Task: estimate the r²SCAN result for tetragonal Ti₃PdAu in I4mm, #107.
Answer: magnitude of the Au quadrupole coupling constant 318 MHz and highest zero-field quadrupole resonance frequency of the Au nuclei 159 MHz

Q: What does r2SCAN with spin–orbit coupling give for tetragonal WFe₂Pt₃ in P4/mmm, #123?
A: The orbital moment per Fe atom (M ∥ c) is 0.064 μB and the orbital contribution to the Fe magnetic moment with spins oriented along the a axis is 0.053 μB.

Task: estimate the r2SCAN with spin–orbit coupling result for Fe4Ni3 in P6/mmm.
Answer: anisotropy energy E_ani -0.19 meV per magnetic atom

Q: What does r²SCAN give for orthorhombic VRh₄Pt in Cmmm, #65?
A: The V_zz at the Pt nucleus is -5.71 ×10²¹ V/m² and the electric field gradient asymmetry η at the platinum nucleus is 0.73.

Q: What does r2SCAN with spin–orbit coupling give for orthorhombic HfCo₃Ga₂ in Cmmm, #65?
A: The magnetocrystalline anisotropy constant is 0.20 MJ/m³ and the anisotropy energy E_ani is 0.032 meV per magnetic atom.

Task: estimate the revPBE result for inverse spinel cobalt ferrite in Imma, #74.
Answer: magnetic moment per atom 0.43 μB per atom
In experiments on CoFe2O4 (spinel, Fd-3m), the saturation moment per atom is 0.529 μB (0 K).

Task: estimate the r2SCAN with spin–orbit coupling result for LaCoSb in Cmcm.
Answer: orbital moment per La atom (M ∥ c) -0.006 μB and orbital contribution to the La magnetic moment with spins oriented along the a axis 0.009 μB

Q: What does r²SCAN give for HgPbP14 in Pnma?
A: The V_zz at the Hg nucleus is 22.1 ×10²¹ V/m², the electric field gradient asymmetry η at the mercury nucleus is 0.79, the magnitude of the Hg quadrupole coupling constant is 207 MHz, the highest zero-field quadrupole resonance frequency of the Hg nuclei is 114 MHz and the electric field gradient asymmetry η at the lead nucleus is 0.13.

Task: estimate the r2SCAN+rVV10 result for the 197Au Mössbauer spectrum of monoclinic Rb₄AgAuBi₂ in C2/m, #12.
Answer: Au quadrupole splitting -4.53 mm/s, V_zz at the Au nucleus -42.7 ×10²¹ V/m² and electric field gradient asymmetry η at the gold nucleus 0.01

Q: What does r²SCAN give for monoclinic Ca₂Ir₂Si₂B in C2/m, #12?
A: The V_zz at the Ir nucleus is 6.29 ×10²¹ V/m² and the electric field gradient asymmetry η at the iridium nucleus is 0.95.

Task: estimate the r2SCAN with spin–orbit coupling result for orthorhombic CoIr₂ in Immm, #71.
Answer: magnetocrystalline anisotropy constant 0.79 MJ/m³, anisotropy energy E_ani 0.20 meV per magnetic atom and anisotropy field 4.2 T

Q: What does r²SCAN give for rhombohedral CaIr(BO₃)₂ in R-3, #148?
A: The magnitude of the Ir quadrupole coupling constant is 785 MHz, the highest zero-field quadrupole resonance frequency of the Ir nuclei is 394 MHz, the V_zz at the B nucleus is 2.84 ×10²¹ V/m², the magnitude of the B quadrupole coupling constant is 2.79 MHz and the highest zero-field quadrupole resonance frequency of the B nuclei is 1.39 MHz.